Computed values

Within PBE, monoclinic MoO5Sr2 in C2/m, No. 12 is found to have a heat of formation of -2.58 eV per atom.